Simulation summary

Calculations on a nanosheet of Nb1 S2 Te2 W1 with PET-OMat-S (machine-learned potential) yield a lowest optical phonon at the zone centre (negative if imaginary) of 89.06 cm⁻¹.
Calculations on Ag1 Au1 Br2 (space group P3m1, trigonal) with PET-OMat-S+D3(BJ) (machine-learned potential) yield a volume of 26.3 Å³/atom.